When Sr₃PtAl₂InSn₂ (space group Amm2) is calculated with LDA (remark: doubtful: it includes the strain energy of another functional's geometry), the Sr₃PtIn₃Sn₂–Sr₃PtAl₃Sn₂ mixing energy (P6̄2m endmembers as reference) is -1.573 meV per atom.